| Formula | Method | Remark | Barrier height from the adsorbed reactant to the transition state [eV] | ETS relative to the gas-phase reactant [eV] |
|---|---|---|---|---|
| I2(a) → 2 I(a) step on a TaSi2(10-12) slab with Si termination | RPBE//rev-vdW-DF2 | the saddle is mainly another motion than the bond's breaking | 0.15 | -0.14 |